Calculated properties

4H-silicon carbide (space group P6_3mc), [11-20] axis strained uniaxially by +1% | LAK | strain energy: 1.599 meV per atom | uniaxial stress (tension positive): 4.972 GPa
HfSSe (space group P3m1), -3.6% biaxial strain in the (0001) plane | rev-vdW-DF2 | strain energy: 31.93 meV per atom | average in-plane normal stress (+ tensile, − compressive): -6.407 GPa
YSc3AlN5 (space group Cm), under biaxial strain of -0.5% in the (010) plane | SCAN | strain energy: 0.628 meV per atom | average in-plane normal stress (+ tensile, − compressive): -1.960 GPa
Na2TaNbO6 (space group P4/mmm), +3.6% strain along the [110] axis, no transverse cell relaxation | PET-OMat-S (machine-learned potential) | strain energy: 15.38 meV per atom | uniaxial stress (tension positive): 10.41 GPa